Simulation summary

[r²SCAN] As1 Mn1 Te1 (No. 14): manganese site moment = 3.98 μB, arsenic site moment = -0.15 μB
[r²SCAN] Ba1 Cu1 Ga2 Ir1 (No. 123): N(EF) = 0.30 per eV per atom
[r²SCAN] Ac2 O5 Ru1 (No. 87): V/N = 16.2 Å³/atom
[r2SCAN+rVV10] La6Au2ON (P21/c): incompressibility = 74 GPa
[r²SCAN] Cr2 Ru1 V1 (No. 216): orbital-resolved DOS at EF for V 3d (eV⁻¹ per V atom) = 0.47, orbital-resolved DOS at EF for Cr 3d (eV⁻¹ per Cr atom) = 0.79, orbital-resolved DOS at EF for Ru 4d (eV⁻¹ per Ru atom) = 1.23
[r²SCAN] Cr1 Mn1 Nb1 Te4 (No. 8): incompressibility = 45 GPa
[r2SCAN+rVV10] Br6 Gd1 Sc1 (No. 5): formation energy per atom = -2.02 eV atom⁻¹
[r²SCAN] Ge2 Ir1 Pr1 (No. 71): Fermi-level density of states g(EF) in the presence of SOC = 0.36 per eV per atom
[r2SCAN+rVV10 shifted to the HSE06 gap] Ce3 Na1 Rb3 S8 (No. 166): refractive index for 589 nm light polarised normal to the c axis = 3.02, refractive index at 589 nm for light polarized along c = 2.33
[r²SCAN] In1 Ru2 Sc3 (No. 123): rigidity modulus = 54.5 GPa, Young's modulus (Y) = 141 GPa, Poisson ratio = 0.29, density = 6.84 g/cc, bulk modulus under hydrostatic loading = 111 GPa, universal anisotropy = 0.34
[r²SCAN] Ga1 Ir1 O4 (No. 14): orbital-resolved DOS at EF for Ga 4s (eV⁻¹ per Ga atom) = 0.003, orbital-resolved DOS at EF for Ga 4p (eV⁻¹ per Ga atom) = 0.005, orbital-resolved DOS at EF for Ir 5d (eV⁻¹ per Ir atom) = 0.23, orbital-resolved DOS at EF for O 2p (eV⁻¹ per O atom) = 0.064
[r2SCAN+rVV10 shifted to the HSE06 gap] F1 Li1 P1 (No. 164): photon energy at which the direct absorption coefficient reaches 1 μm⁻¹ = 3.03 eV, calculated absorption onset energy minus bandgap = 0.28 eV, photon energy at which the direct absorption coefficient reaches 10 μm⁻¹ = 4.04 eV, direct absorption coefficient at 589 nm = 0.00 per μm, limiting efficiency of a 0.5-micrometre-thick solar cell based on the direct absorption spectrum = 3.8 %